{"compound": "near-interfacial O vacancy in the Al2O3/GaAs(001) heterostructure (Ga-terminated substrate)", "system": "0.1 Å into the amorphous Al2O3 from interface 2, the lower cation-terminated (001) face of GaAs against Al2O3, at a site bonded to 1 Al + 2 Ga", "method": "DFT (r2SCAN)", "remark": "one site in one model; a metastable level in HSE06; a lower structure may be missing; the same calculation in HSE06 missed its lab check", "E(+2/+1) − EV, with EV of GaAs [eV]": 0.45}
{"compound": "Q³ α-cristobalite SiO2(101) surface (4.9 SiOH nm⁻²)", "system": "loss peak (mostly the O-H stretch of weakly hydrogen-bonded OH bonded to Si) in the infrared difference spectrum (after less before, reacting groups only, field normal to the surface, 20 cm-1 line width) of the step Zn-O-H* + HfCl4 → Zn-O-HfCl3* + HCl (earlier: ZnMe2 binds at O-H and loses Me as CH4, then H2O replaces the grafted group's Me with OH, releasing CH4), supercell cross-section 1.6 nm²", "method": "r2SCAN+rVV10", "remark": "such values missed their lab check in r2SCAN+rVV10; the product may have lower forms", "ν̃_harm [cm-1]": 3680}
{"compound": "monoclinic HfO2(010) between Mo(110) electrodes with 5.6 more O per nm²", "system": "O atom (bonded to 2 Hf at 2.00 to 2.07 Å and 1 Mo at 2.20 Å; 2.8 Å from the defect's centre; 2.0 Å into the monoclinic HfO2(010) from the electrode's outer plane) at Si on Mo's site (0.4 Å into the electrode from the electrode's outer plane) in a stack", "method": "PBEsol ΔSCF on r2SCAN geometries", "remark": "atoms' shifts narrowly missed their lab check; one small model of the interface; includes a wider rearrangement of the stack; the oxide's binding energies are probably too high", "O 1s BE (vs. EF, calibrated to one measured line) [eV]": 530.35}
{"compound": "amorphous In-Ga-Zn oxide (In:Ga:Zn = 1:2:1)", "system": "18 Zn atoms, defect-free, quenched sample 7", "method": "LAK on r2SCAN geometries", "remark": "such values missed their lab check; a learned potential made the glass", "⁶⁷Zn C_Q magnitude averaged over all sites [MHz]": 22.0, "magnitude of the ⁶⁷Zn quadrupole coupling constant C_Q averaged over the 15 atoms with 4 O nearest neighbors [MHz]": 22.1}
{"compound": "monoclinic HfO2", "space_group": "P21/c, no. 14", "system": "substitutional rhodium impurity at the hafnium site, charge +2, spin 3/2, about C1 symmetry, nucleus: O with 1 Rh at 1.85 Å and 2 Hf at 2.25 to 2.45 Å, 1.85 Å from the atom with the most spin", "method": "PBEsol on HSE06 geometries", "remark": "a lower, rearranged state exists", "isotropic part of the ¹⁷O hyperfine tensor [MHz]": -7.54, "axial component of the ¹⁷O hyperfine tensor, (A∥ − A_iso)/2 [MHz]": 12.1, "CQ(¹⁷O) [MHz]": -3.62, "spin-up minus spin-down electron count in the atom's Voronoi cell [electrons]": 0.471}
{"compound": "bixbyite In2O3", "system": "pair made of a substitutional molybdenum impurity at the indium site and a substitutional gallium impurity at the indium site, charge +1, spin 1, on the In site with 6 O at a mean 2.18 Å and the In site with 6 O at a mean 2.19 Å, about C1 symmetry, nucleus: O with 1 Mo at 2.00 Å, 1 Ga at 2.24 Å and 2 In at 2.24 to 2.27 Å, 2.0 Å from the atom with the most spin", "method": "PBEsol on HSE06 geometries", "remark": "not a gapped ground state in this method; the sign means little, as η is near 1", "CQ(¹⁷O) [MHz]": 2.22}
{"compound": "monolayer of TiOI2 isostructural with NbOI2", "system": "coherent polarization reversal at fixed lattice", "method": "r2SCAN+rVV10", "remark": "not checked against measurements", "polarization reversal barrier [meV per 8-atom cell]": 96.55}
{"compound": "Lu on Mo's site in free-standing monolayer 2H-MoS2", "method": "hybrid DFT (HSE06)", "remark": "may be a broken-symmetry spin state; such sites, shapes and spins missed their lab check", "net magnetic moment from spin at q = 0 [Bohr magnetons]": 1, "net magnetic moment from spin at q = -1 [Bohr magnetons]": 0.0}
{"compound": "In2O3(001) (bixbyite, Ia-3) with an amorphous Al2O3 overlayer", "system": "Al atom (bonded to 3 O at 1.74 to 1.81 Å and 1 Al at 2.69 Å; 1.5 Å from the defect's centre; 0.9 Å into the amorphous Al2O3 from the interface) at an O vacancy (charge 0; 1.9 Å into the amorphous Al2O3 from the interface) in a stack", "method": "r2SCAN ΔSCF on HSE06 geometries", "remark": "atoms' shifts narrowly missed their lab check; one small model of the interface; the frozen core made Al's shifts 12% off in test molecules", "Al 2p XPS peak shift toward higher binding energy from the average position inside the amorphous Al2O3 before the defect is introduced [eV]": -1.97}
{"compound": "reaction Rh(CH2CHCHCH2)(Cp)* + O* → Rh(cyclo[CCHCHCHCH])(CH2CHCHCH2)* + OH* on Rh(211) precovered with 7.9 O per nm²", "system": "cell cross-section 1.78 nm^2", "method": "r2SCAN+rVV10//rev-vdW-DF2", "remark": "the same calculation in rev-vdW-DF2 missed its lab check on clean surfaces' barriers; the barrier may be too high, as the path starts above the reactants' lowest state; the surface itself rearranges; the layer rearranges into a higher form than its reference, and a lower one may exist; the slab's lower magnetic state isn't used; the clean surface's cell may differ in width; it binds differently on the clean surface", "change in apparent activation energy relative to the clean surface, both measured from the gas phase [eV]": 3.01}
{"compound": "a-InGaZnO (In:Ga:Zn = 3:1:2)", "system": "O atom (bonded to 1 In, 1 Ga and 1 Zn; 2.18 Å from the defect) at interstitial H (charge +1; as a hydroxyl; nearest metals Zn at 2.3 Å, Zn at 2.5 Å, Zn at 2.8 Å, Ga at 3.1 Å and Zn at 3.1 Å)", "method": "DFT (r2SCAN)", "remark": "not checked against measurements; a learned potential made the glass; without the cell's charged background, about 0.2 eV higher per unit of positive charge; with the core hole its sign may differ", "initial-state O 1s binding energy relative to the average for oxygen in the defect-free film [eV]": -0.28, "O 1s BE shift (initial state only, same atom, defective minus pristine) [eV]": 0.21}
{"compound": "decomposition of surface-bound HCOOH to surface-bound HCOO and H on Ru(0001) with 9.8 coadsorbed O atoms per nm²", "system": "cell cross-section 1.02 nm^2", "method": "harmonic transition-state theory on RPBE//rev-vdW-DF2", "remark": "any barrier to entering the layer is left out", "log10 of the reactive sticking coefficient at 300 °C, neglecting site blocking by the layer": -9.5}